Simulation summary

According to HLE17, the (11-20) surface of In4AlP4Sb (Cm) (6.3 Å film) has an electron affinity of 5.05 eV.
At the HSE level, a MgCd2O3(010) slab (Cc) (film thickness 10.4 Å) shows an electron affinity of 4.04 eV.
According to HLE16, an AgGaOS(110) slab (P21/c) (film thickness 9.2 Å) has an electron affinity of 4.91 eV.
At the GGA-PBEsol level, a Sc6TeO12(11-20) slab (R-3) (film thickness 9.2 Å) shows an electron affinity of 2.07 eV.
At the r²SCAN level, a Pb4SnS4Se(010) slab (Cm) (film thickness 8.4 Å) shows an electron affinity of 3.18 eV.
According to vdW-DF2, a ZnSb2(001) slab (P21/c) (film thickness 8.6 Å) has an electron affinity of 3.92 eV.
At the r²SCAN+rVV10 level, a K2MnHgCl6(110) slab (P-1) (film thickness 14.4 Å) (remark: not the ground state) shows an electron affinity of 4.05 eV.
At the HSE level, the (001) surface of SnGe3 (Cmcm) (6.3 Å film, hydrogen-capped) shows an electron affinity of 3.20 eV.
According to DFT-LDA, a Ca3Ga2Ge4(010) slab (C2/m) (film thickness 4.1 Å) has an electron affinity of 3.78 eV.
According to DFT-LDA, a NaClF2(10-10) slab (R-3m) (film thickness 5.4 Å) has an electron affinity of 5.03 eV.
At the GGA-PBEsol level, a (010)-oriented slab of GaAl2N3 (t_film ≈ 14 Å, surface ∥ parent {110}_cubic, outermost Al → B) shows an electron affinity of 3.87 eV.
At the MS1 level, an atomically thin sheet of CuTeSeCl (P21/c) (2 monolayers) shows an electron affinity of 4.09 eV.
According to HSE, the (10-10) surface of Pb2CdSe3 (P-3m1) (10.9 Å film) has an electron affinity of 3.87 eV.
At the HISS level, an ordered In0.25Al0.75P0.25As0.75(11-20) slab (P3m1) (film thickness 8.1 Å) shows an electron affinity of 3.51 eV.
According to r²SCAN+D3(BJ), the (11-20) surface of RbScHgBr6 (P312) (7.1 Å film) has an electron affinity of 4.26 eV.
According to optB88-vdW, a Pb4SnSe2Te3(100) slab (Imm2) (film thickness 8.9 Å) has an electron affinity of 3.91 eV.
According to r²SCAN+D3(BJ), the (11-20) surface of In2Ga3AsSb4 (R3m) (4.4 Å film) has an electron affinity of 3.76 eV.
At the r²SCAN level, the (100) surface of KCd2F5 (Immm) (3.5 Å film) shows an electron affinity of 2.92 eV.
According to HISS, a NaAuO2(100) slab (Cmcm) (film thickness 5.4 Å) has an electron affinity of 2.92 eV.
According to HISS+SOC, a Na4TlI5(010) slab (Immm) (film thickness 6.6 Å) has an electron affinity of 2.22 eV.
At the SG4 level, a ZrHgS2(11-20) slab (R-3m) (film thickness 5.4 Å) shows an electron affinity of 4.50 eV.
According to DFT-LDA, a Hf2TiO6(001) slab (P42/mnm) (film thickness 4.7 Å) has an electron affinity of 2.43 eV.
According to optB86b-vdW, a RbLi2YCl6(11-20) slab (R-3) (film thickness 13.0 Å) has an electron affinity of 2.68 eV.
According to GGA-PBEsol, a Ca2MnBiO6(010) slab (C2/m) (film thickness 5.6 Å) (remark: not the ground state) has an electron affinity of 4.39 eV.